{"compound": "V3(BO3)2", "space_group": "No. 58", "method": "HSE06", "calculated minimum direct band gap [eV]": 3.65, "theoretical density [g/cc]": 4.13, "formation energy ΔEcp relative to the most competing phases [meV atom⁻¹]": 20}
{"compound": "CaFe4(AsO4)2(SO4)4", "space_group": "No. 70", "system": "neutral vacancy on the oxygen sublattice (V_O)", "method": "r2SCAN+rVV10", "vacancy-induced Δμ_tot [μ_B]": 0.00}
{"compound": "Ta18N29", "space_group": "No. 8", "system": "spin polarisation off", "method": "r²SCAN", "theoretical density [g/cc]": 9.93, "atomisation energy per atom [eV per atom]": 7.23, "Fermi-level density of states [per eV per atom]": 0.07}
{"compound": "ordered Sc3Zr1.5Ti3.5N8", "space_group": "No. 166", "system": "spin polarisation off", "method": "r²SCAN", "theoretical density [g/cc]": 5.40, "atomisation energy per atom [eV per atom]": 6.73, "Fermi-level density of states [per eV per atom]": 0.331}
{"compound": "Y2Pd (112)", "space_group": "No. 62", "method": "r²SCAN", "work function [eV]": 3.33}
{"compound": "TaMo2C3", "space_group": "No. 194", "method": "PBEsol", "formation enthalpy [eV per atom]": -0.24}
{"compound": "Hf3Pt2C2", "space_group": "No. 166", "method": "r²SCAN", "theoretical density [g/cc]": 15.04, "formation energy ΔEcp relative to the most competing phases [meV atom⁻¹]": 233, "atomisation energy per atom [eV per atom]": 7.42, "Fermi-level density of states [per eV per atom]": 0.45}
{"compound": "BeAl6As4Se4", "space_group": "No. 216", "method": "r2SCAN+rVV10", "shear elastic modulus [GPa]": 40, "Young's modulus (Y) [GPa]": 100}
{"compound": "GeMoO2(PO4)", "space_group": "P21/c", "method": "r2SCAN+U+rVV10", "volume per atom [Å^3/atom]": 12.4}
{"compound": "MgCu3 (11-20)", "space_group": "No. 160", "method": "r²SCAN", "work function [eV]": 4.08}
{"compound": "ThSiSe", "space_group": "No. 11", "method": "r²SCAN", "volume per atom [Å^3/atom]": 24.0}
{"compound": "Ti2CoPd5", "space_group": "No. 47", "method": "r²SCAN", "largest local moment [μ_B]": 1.53, "μ_0M_s [T]": 0.07, "unsigned degree of spin polarisation at EF [%]": 82, "energy of the lowest non-ferromagnetic order relative to the ferromagnetic state [meV per magnetic atom]": 11}